H-terminated 4H-SiC(000-1) (one H per top C) with 3.1 H per nm² replaced by I, A = 0.98 nm² per surface cell by r2SCAN+rVV10 (remark: on the hexagonally stacked one of this polytype's two terraces) → mean Bader charge of added I bonded to 1 C -0.01 e, d(I-C), mean for added I bonded to 1 C 2.187 Å